Mn2La2RaO7 (I4/mmm) by r2SCAN+U -> average atomic basin volume of radium from Bader analysis 23.2 Å³, average atomic basin volume of lanthanum from Bader analysis 18.3 Å³, average atomic basin volume of manganese from Bader analysis 7.8 Å³, average atomic basin volume of oxygen from Bader analysis 12.7 Å³
Sc2Mo2Ge2C (C2/m) by r2SCAN meta-GGA -> average atomic basin volume of scandium from Bader analysis 11.2 Å³, average atomic basin volume of molybdenum from Bader analysis 17.0 Å³, average atomic basin volume of germanium from Bader analysis 22.3 Å³, average atomic basin volume of carbon from Bader analysis 14.2 Å³
Ba2Au3In4Ge (P-4m2) by r2SCAN meta-GGA -> average atomic basin volume of barium from Bader analysis 27.7 Å³, average atomic basin volume of gold from Bader analysis 29.9 Å³, average atomic basin volume of indium from Bader analysis 23.2 Å³, average atomic basin volume of germanium from Bader analysis 25.9 Å³
AgPt4Sr2Ge3 (P-4m2) by r2SCAN meta-GGA -> average atomic basin volume of strontium from Bader analysis 17.7 Å³, average atomic basin volume of platinum from Bader analysis 24.3 Å³, average atomic basin volume of silver from Bader analysis 18.4 Å³, average atomic basin volume of germanium from Bader analysis 16.6 Å³